First-principles data

1. N-terminated ε-TaN(10-11) with subsurface interstitial F, F areal density 1.2 nm⁻², energetically preferred site in the top 2.15 Å of the solid: rev-vdW-DF2 (remark: metastable, as a structure with a displaced host atom lies lower) height of F above the clean surface's top atoms -2.64 Å, distance from F to the nearest Ta 2.09 Å, distance from F to the nearest N 2.31 Å, Bader charge of F -0.76 e